First-principles data

Formula  Space group  Method  Formation energy [eV/atom]
Hg1 Pb1 Se2  P-6m2, No. 187  rVV10  -0.10
Se1 Sr3 Te2  P-6m2, No. 187  PBEsol+D3(BJ)  -1.79
Mg1 Pd3  Cmmm, No. 65  PET-OMAD-S (machine-learned potential)  -0.44
Mg5 S6 Zn1  P4/mmm, No. 123  MACE-MPA-0 (machine-learned potential)  -1.27